Computed values

Calculations on hexagonal Zr₅CuBi₃ (P6₃/mcm) with r2SCAN yield a plasma energy of 2.8 eV, a root mean square Fermi speed of 0.38 ×10⁶ m/s, a coupling weighted logarithmic mean phonon energy of 13 meV, a coupling weighted root mean square phonon energy of 16 meV, a lambda times mean square phonon energy of 80 meV² and a phonon energy below which half of lambda lies of 14 meV.

With r²SCAN + SOC, we obtain for mobile electrons in tetragonal Ga₂TeS₄ (I4/m) a Seebeck coefficient at 300 K (doping 1e+18 per cm³) of -579 μV/K, a Seebeck coefficient at 300 K (doping 1e+19 per cm³) of -383 μV/K, a Seebeck coefficient at 300 K (doping 1e+20 per cm³) of -201 μV/K and a Seebeck coefficient at 300 K (doping 1e+21 per cm³) of -73 μV/K.

With r2SCAN, we obtain for trigonal Y₆Al₂SiS₁₄ (P3) (for T = 600 K) a cubic forces at classical thermal displacements percent of harmonic of 23, a four phonon percent of heat carrying phonons scattering of 12 and a tunnelling percent of conductivity of 34.

Calculations on orthorhombic Ba₄GaTaO₈ (Cmmm) (for T = 600 K) with r2SCAN yield a cubic forces at classical thermal displacements percent of harmonic of 23, a four phonon percent of heat carrying phonons scattering of 14 and a tunnelling percent of conductivity of 22.